Simulation summary

rSCAN gives γ-Si3N4 in Fd-3m (at 15 GPa) (remark: doubtful: it includes the strain energy of another functional's geometry) an enthalpy relative to the P63/m structure of -25.59 meV/atom.
DFT (LDA) predicts that Sb₄Sn₃ in I-43d (at 3 GPa) (remark: doubtful: it includes the strain energy of another functional's geometry) has an enthalpy relative to the P63/m structure of -29.65 meV/atom.
MACE-MPA-0 (machine-learned potential) gives N₄Sn₃ in Fd-3m (at 20 GPa) an enthalpy relative to the P63/m structure of -537.6 meV/atom.